First-principles data

HSE06 run on BaPd5 (P6/mmm), r2SCAN structure finished: v_F (Fermi-surface average) = 5.18 ×10⁵ m/s
r2SCAN run on YCuSb2 (#129), relaxed using the r2SCAN functional finished: v_F (Fermi-surface average) = 9.88 ×10⁵ m/s
r2SCAN run on BaPtSb (P-6m2), r2SCAN structure (remark: without dispersion, so weakly bound layers or chains may lie too far apart) finished: v_F (Fermi-surface average) = 6.84 ×10⁵ m/s
r2SCAN run on W, relaxed using the r2SCAN functional finished: v_F (Fermi-surface average) = 10.2 ×10⁵ m/s